Simulation summary

2H-WSe<sub>2</sub> in P6<sub>3</sub>/mmc, nitrogen at the selenium position neighboring nitrogen at the selenium position (N<sub>Se</sub>–N<sub>Se</sub>), 2H, expt. lattice constants, q = 0, Cs defect symmetry; RPBE; average N–W distance over 3 neighbors for the second of the defect's two N atoms: 2.022 Å; mean N–W distance (one N of the defect pair to 3 W neighbours): 2.022 Å